Calculated properties

| crystal | space group | case | functional | remark | result |
|---|---|---|---|---|---|
| cubic Al₇Ag | Fm-3m, #225 | Cd-for-Ag substitution, sublattice concentration 1/4 | r²SCAN+SOC | doubtful | density of states within about 0.4 eV of the Fermi energy 0.316 states/eV per atom |
| Sc6Ru5Fe | C2/m | - | BEEF-vdW | - | density of states within about 0.4 eV of the Fermi energy 0.895 states/eV per atom; spin polarisation near the Fermi level -33.55 %; max. atomic spin moment ms 2.272 Bohr magnetons |
| tetragonal Al₂CuMo | P4/mmm, #123 | - | mBEEF | - | density of states within about 0.4 eV of the Fermi energy 0.399 states/eV per atom; spin polarisation near the Fermi level 22.49 %; max. atomic spin moment ms 0.520 Bohr magnetons |
| ZrPdIn2 | P4/mmm | Ga substituting for In, 1 in 16 | r2SCAN meta-GGA | - | density of states within about 0.4 eV of the Fermi energy 0.416 states/eV per atom |
| trigonal W₃V₂CN₄ | P3m1, #156 | - | r²SCAN+SOC | - | density of states within about 0.4 eV of the Fermi energy 0.364 states/eV per atom |
| rhombohedral GaAgAu₂Sc₄ | R-3m, #166 | neutral Ga on the Ag site, 32-atom supercell | TM | - | density of states within about 0.4 eV of the Fermi energy 0.843 states/eV per atom |
| tetragonal ZnAg₅Mg | P4/mmm, #123 | neutral Ag monovacancy (12-fold site), 28-atom supercell | DFT (PBEsol) | - | density of states within about 0.4 eV of the Fermi energy 0.319 states/eV per atom |
| L12 SnNi₃ | Pm-3m, #221 | Re-for-Sn substitution, sublattice concentration 1/8 | r2SCAN meta-GGA | - | density of states within about 0.4 eV of the Fermi energy 0.653 states/eV per atom |
| tetragonal Nb₄TaCN₄ | I4mm, #107 | neutral Nb monovacancy (site 1 of 4), 50-atom supercell | r2SCAN meta-GGA | doubtful: the average over energy may be far from the value at the Fermi level itself, and can even change the other way | density of states within about 0.4 eV of the Fermi energy 0.353 states/eV per atom |
| orthorhombic Pt₂YSi | Pnma, #62 | - | DFT-LDA | - | density of states within about 0.4 eV of the Fermi energy 0.378 states/eV per atom |
| monoclinic HfSeTe | Pm, #6 | Sb-for-Se substitution (site 2 of 4), sublattice concentration 1/8 | HSE06+D3(BJ) | - | density of states within about 0.4 eV of the Fermi energy 0.153 states/eV per atom |
| tetragonal Ga₄Zn₃PdBa₂ | P-4m2, #115 | neutral Ga on the Zn site (4-fold site), 30-atom supercell | DFT (PBEsol) | - | density of states within about 0.4 eV of the Fermi energy 0.494 states/eV per atom |
| monoclinic Cu₈Y₃Mg | Cm, #8 | - | vdW-DF2 | - | density of states within about 0.4 eV of the Fermi energy 0.603 states/eV per atom |
| tetragonal Sc₄Mg₅ | I4/mmm, #139 | In-for-Mg substitution (next to 8 Mg and 4 Sc), doped with 20% indium | DFT-LDA | - | density of states within about 0.4 eV of the Fermi energy 0.922 states/eV per atom |
| Hf3Cu2Zn3 | P-62m | Fe substituting for Cu, 1 in 6 | r2SCAN meta-GGA | - | density of states within about 0.4 eV of the Fermi energy 0.669 states/eV per atom |
| full-Heusler GaRu₂V | - | - | HSE06 hybrid DFT | - | density of states within about 0.4 eV of the Fermi energy 0.062 states/eV per atom |
| TiV2Sn | P42/mmc | - | DFT (PBEsol) | - | density of states within about 0.4 eV of the Fermi energy 1.377 states/eV per atom |
| rhombohedral AuMn₂₂C₆ | R3m, #160 | - | r2SCAN meta-GGA | doubtful | density of states within about 0.4 eV of the Fermi energy 0.712 states/eV per atom; spin polarisation near the Fermi level -6.93 %; max. atomic spin moment ms 3.161 Bohr magnetons |
| tetragonal Pt₄CaP₂ | P4₂/mnm, #136 | neutral Ca on the Pt site, 28-atom supercell | DFT-LDA | - | density of states within about 0.4 eV of the Fermi energy 0.426 states/eV per atom |
| rhombohedral Al₁₀NiMo | R-3, #148 | Fe-for-Ni substitution, sublattice concentration 1/4 | HSE06 hybrid DFT | - | density of states within about 0.4 eV of the Fermi energy 0.363 states/eV per atom |
| tetragonal InY₄S₃ | I4/mmm, #139 | - | HSEsol | - | density of states within about 0.4 eV of the Fermi energy 0.227 states/eV per atom; Voigt–Reuss–Hill shear modulus 52.31 GPa; polycrystalline Young's modulus (Hill) 130.1 GPa; elastic stiffness constant C11 204.3 GPa; elastic stiffness constant C12 24.91 GPa; elastic stiffness constant C13 22.15 GPa |
| rhombohedral NiNb₃Ta₂ | R-3m, #166 | - | HSE12 | - | density of states within about 0.4 eV of the Fermi energy 0.714 states/eV per atom |
| SrNiSi3 | I4mm | Al substituting for Si (5-fold site), 1 in 27 | HSE06 hybrid DFT | - | density of states within about 0.4 eV of the Fermi energy 0.275 states/eV per atom |
| orthorhombic Zn₅Ag₅Ca₂ | Pmmm, #47 | neutral Ca monovacancy (next to 10 Ag and 8 Zn), 24-atom supercell | HISS | - | density of states within about 0.4 eV of the Fermi energy 0.345 states/eV per atom |
| hexagonal Ga₂Pt₃Sr | P6/mmm, #191 | neutral Sr on the Ga site, 36-atom supercell | TM | - | density of states within about 0.4 eV of the Fermi energy 0.308 states/eV per atom |
| trigonal CuRh₃Ti₂ | P-3m1, #164 | neutral Rh monovacancy (next to 3 Cu, 6 Rh and 5 Ti), 36-atom supercell | HSE06 hybrid DFT | - | density of states within about 0.4 eV of the Fermi energy 0.269 states/eV per atom |
| trigonal NbTa₂CN₂ | P3m1, #156 | Zr-for-Nb substitution, sublattice concentration 1/4 | MS0 | - | density of states within about 0.4 eV of the Fermi energy 0.426 states/eV per atom |
| cubic AlFeCo₂ | Fm-3m, #225 | Ir-for-Co substitution, sublattice concentration 1/16 | TM | - | density of states within about 0.4 eV of the Fermi energy 0.291 states/eV per atom; spin polarisation near the Fermi level 42.01 %; total magnetization of the cell 40 Bohr magnetons; max. atomic spin moment ms 2.790 Bohr magnetons |
| Nb2Mo5W | Immm | - | OFR2 | - | density of states within about 0.4 eV of the Fermi energy 0.505 states/eV per atom; NbMo₃–NbW₃ mixing energy (Immm endmembers as reference) 4.676 meV/atom |
| Ba2ZnSi3 | Fmmm | neutral Si vacancy (site 2 of 2), 24-atom cell | HSE06 hybrid DFT | - | density of states within about 0.4 eV of the Fermi energy 0.371 states/eV per atom |
| trigonal RhTiP | P31m, #157 | neutral Ti monovacancy, 27-atom supercell | HSEsol | - | density of states within about 0.4 eV of the Fermi energy 0.510 states/eV per atom |
| hexagonal ordered ZrSb₀.₅P₀.₅ | P6₃/mmc, #194 | - | r2SCAN meta-GGA | - | density of states within about 0.4 eV of the Fermi energy 0.291 states/eV per atom |